First-principles data

Q: What does HSE06 give for Ta4V4Ga3Ge [P2/m]?
A: The V/N is 15.0 Å³/atom.

Q: What does PBEsol give for tetragonal AgO2Rb3STl2 [P-4m2, No. 115]?
A: The V/N is 29.4 Å³/atom.